1. Hf2ZrSn2Se10 [P-3m1, No. 164]: r2SCAN meta-GGA (remark: doubtful: it includes the strain energy of another functional's geometry) heat of formation -1.11 eV atom⁻¹
2. Pt4NiCu3 [P4/mmm, No. 123], +3% uniaxial strain along [100]: MVS mean density of states in a window of roughly ±0.2 eV centred on EF 0.631 states/eV per atom, spin polarisation near the Fermi level -41.32 %, largest atomic spin magnetic moment 0.991 Bohr magnetons
3. Au7AgCuSn3 [Imm2, No. 44], -2.4% uniaxial strain along [010]: HSE06 hybrid DFT mean density of states in a window of roughly ±0.4 eV centred on EF 0.272 states/eV per atom
4. USbSe [P4/nmm]: PET-OMat-S (machine-learned potential) heat of formation -0.79 eV atom⁻¹
5. Gd2S3-type Y2O3 [Pnma, No. 62], +1.6% biaxial strain in the (001) plane: DFT (PBEsol) calculated VBM–CBM gap 2.65 eV [experimental value: unstrained Y2O3 (cubic, Ia-3): band gap = 5.6 eV]
6. PtPdSb4 [P4/mmm]: r2SCAN meta-GGA lattice parameter a 4.654 angstrom, c-axis length 6.620 angstrom, density 9.134 g/cc, mean nearest-neighbour (NN) spacing 2.850 angstrom
7. Y5Lu3Sb8 [R-3m, No. 166]: MACE-MPA-0 (machine-learned potential) heat of formation -1.11 eV atom⁻¹
8. calomel (HgCl): GW (G0W0 from HSE06) calculated VBM–CBM gap 4.75 eV [experimental value: band gap = 3.5 eV]
9. Pb4SnS3Se2 [I4/mmm]: PET-MAD-S 1.6 (machine-learned potential) Hill-averaged shear modulus GH 25.18 GPa, polycrystalline Young's modulus (Hill) 64.98 GPa, c11 84.83 GPa, c12 54.28 GPa, c13 16.27 GPa, c33 121.6 GPa
10. Ru2N [I4_1/amd, No. 141]: DFT (PBEsol) mean density of states in a window of roughly ±0.2 eV centred on EF 1.221 states/eV per atom
11. LiCuZnHfS4 [P222]: r2SCAN meta-GGA electron band mass 0.52 m₀
12. Ti5Pd [P4/mmm, No. 123], +0.8% uniaxial strain along [001]: r2SCAN meta-GGA volume 16.7 Å^3/atom
13. Pb3GeSe4 [I4/mmm, No. 139], on the lattice of Pb3SnSe4: r2SCAN meta-GGA calculated VBM–CBM gap 0.51 eV
14. HfSn3O8 [P422, No. 89]: vdW-DF calculated min. direct gap 1.735 eV
15. Mg2CdZnSe4 [I-42m]: r2SCAN meta-GGA volume 25.9 Å^3/atom
16. ScCu2Zn [P4/mmm, No. 123], P4/mmm order with 33% unlike pairs: OFR2 mean density of states in a window of roughly ±0.4 eV centred on EF 0.542 states/eV per atom
17. Fe2CoNiB4 [Amm2], -0.5% biaxial strain in the (010) plane: DFT (PBEsol) magnetization M 0.16 Bohr magnetons per atom
18. MgTl2P2 [P63/mmc]: DFT (PBEsol) (remark: without LO-TO splitting) highest-frequency Γ mode without LO–TO splitting 229 cm^-1
19. C6H11NO2 [Pna2_1, No. 33], at 2 GPa: r2SCAN+D3(BJ) lattice parameter a 10.54 angstrom, lattice parameter b 5.968 angstrom, c-axis length 9.032 angstrom, density 1.510 g/cc, mean nearest-neighbour (NN) spacing 1.109 angstrom, distance from oxygen to the closest atom in its first coordination shell 1.256 angstrom
20. Sr2NF [Fd-3m]: r2SCANh calculated min. direct gap 2.378 eV
21. Ca3Au2Hg2Sb4 [P-3m1, No. 164]: MACE-MPA-0 (machine-learned potential) softest optical mode frequency at q = 0 (negative if unstable) 16.55 cm^-1
22. Fr2TiH6 [P-3m1, No. 164]: PET-MAD-S 1.6+D3(BJ) (machine-learned potential) softest optical mode frequency at q = 0 (negative if unstable) -205.0 cm^-1
23. Pb2HgZn2Te5 [R3m, No. 160]: DFT-LDA electron band mass 0.42 m₀
24. CaBi2HfO6 [R3, No. 146], at 8 GPa: HSE06 hybrid DFT lattice parameter a 5.810 angstrom, c-axis length 14.15 angstrom, density 8.818 g/cc, mean nearest-neighbour (NN) spacing 2.124 angstrom, ⟨dNN⟩ (Hf site, 6-fold coordination) 2.069 angstrom
25. ordered Cd0.25Hg0.5Zn0.25S [P1, No. 1]: SevenNet-0 (machine-learned potential) vt (polycrystal) 1.633 km/s, Debye temperature from elastic constants 187.2 K
26. NaBaHfNbO6 [F-43m, No. 216]: r2SCAN meta-GGA volume 13.4 Å^3/atom
27. Sn3Bi2Se6 [P-31m, No. 162]: HSE06 hybrid DFT mean density of states in a window of roughly ±0.4 eV centred on EF 0.081 states/eV per atom
28. Al2Ge2O7 [C2/c, No. 15]: SevenNet-l3i5 (machine-learned potential) heat of formation -2.26 eV atom⁻¹
29. Ca3Mn2CoRu3Sb6 [F222, No. 22]: MACE-MPA-0 (machine-learned potential) (remark: without LO-TO splitting) highest-frequency Γ mode without LO–TO splitting 225 cm^-1
30. SnCd3STe3 [P3m1, No. 156], -1.6% biaxial strain in the (11-20) plane: r2SCAN meta-GGA energy difference ΔE with respect to the unstrained lattice 2.693 meV per atom, average in-plane normal stress (+ tensile, − compressive) -0.714 GPa
31. Co2Fe3Ni2 [R3m, No. 160], on the lattice of Co2Pd3Ni2: DFT (PBEsol) calculated VBM–CBM gap 0.00 eV
32. CuH4WNTe4 [I-4, No. 82]: rev-vdW-DF2 (remark: without LO-TO splitting) highest-frequency Γ mode without LO–TO splitting 3179 cm^-1